Mg2CdSe2S [No. 36] by DFT (PBEsol) => atomic volume 25.6 Å3/atom
Bi2Sb2SeTe5 [No. 2], Pb substituting for Bi, 1 in 6 by DFT-LDA (remark: doubtful) => substitutional energy -0.01 eV
mercury telluride (HgTe), (110) film, about 12 Å thick, with Se for the outermost Te by HSE06@PBE => VBM depth below vacuum 5.43 eV
CoCu [No. 187], (11-20)-oriented surface, 7.5 Å film by vdW-DF-cx => workfunction 4.32 eV
B4 zinc oxide by DFT (PBE) => cell length a 3.280 Å, lattice constant c 5.293 Å, density ρ 5.481 g/cm^3, ⟨d_NN⟩ 1.999 Å, shortest interatomic distance 1.999 Å [experiment: a = 3.249, c = 5.207 Å (wurtzite, 300 K), density = 5.61 g/cm³ (zincite)]
ordered Hf0.5Ti0.5O2 [No. 119], Pd substituting for Ti, 1 in 5 by DFT (PBEsol) => substitutional energy 8.99 eV
NbW2MoS8 [P3m1], neutral S vacancy (site 8 of 8), 36-atom cell by DFT-LDA (remark: doubtful) => density of states within about 0.4 eV of the Fermi energy 0.242 states/eV per atom
rock-salt zirconium carbide [No. 225] by r2SCAN meta-GGA => B_0 231 GPa [experiment: bulk modulus = 206 GPa (298 K)]